DFT (r2SCAN) run on dolomite-type barium titanium borate (space group R-3), (10-14) surface plane finished: IP = 6.15 eV